{"formula": "Mg5AlIn", "sg": "C2/m", "xc": "DFT-r2SCAN", "remark": "doubtful: it includes the strain energy of another functional's geometry", "E_mix (ref. Mg5In2 and Mg5Al2, both C2/m) [meV atom⁻¹]": -2.068}